Simulation summary

At the DFT-LDA level, rock-salt lutetium monoselenide in Fm-3m, cubic shows a ΔHf of -1.74 eV per atom. According to EAM (force field), AgAlNi2 in F-43m, cubic (at 3 GPa) has a mean atomic volume of 13.7 Å^3/atom.